DFT results

With RPBE-D3//r²SCAN+rVV10, we obtain for HfCp2Me2 adsorbed on Si(100)-(2×1), with one OH and one H on each dimer, and every OH on the same side of the row (coverage 0.85 per nm², intact) (remark: not checked against measurements) an E_ads (negative for stable adsorption) of -0.73 eV.
With r²SCAN+rVV10, we obtain for benzotriazole adsorbed on bare Mo(110) (not dissociated, surface concentration 0.89E14 cm-2) (remark: this method missed its lab check) an E_ads (negative for stable adsorption) of -4.09 eV.
With rev-vdW-DF2, we obtain for tmeda adsorbed on Ni(111) (tmeda: tetramethylethylenediamine) (remark: this method missed its lab check) an adsorption energy (negative values indicate binding) of -1.58 eV and a formation energy w.r.t. CH4(g) + NH3(g) + H2(g) of 4.16 eV.
With rev-vdW-DF2, we obtain for RuO4(ads) on Ru(10-15) (remark: this method missed its lab check) an adsorption energy (negative values indicate binding) of -6.56 eV and a ΔE_f (vs. Ru(s), H2O(g), H2(g)) of -0.15 eV.